Ti7Ni (#229) was studied in HSE06 hybrid DFT, where its calculated band-gap energy equals 0.00 eV.
RuCo2CuAl4 (#139) (-0.75% isotropic strain within the (001) plane) was studied in r2SCAN meta-GGA, where its density of states N(E) averaged over approximately E_F ± 0.2 eV equals 0.276 states/eV per atom, its strain energy equals 0.981 meV per atom and its average in-plane stress (tensile positive) equals -1.998 GPa.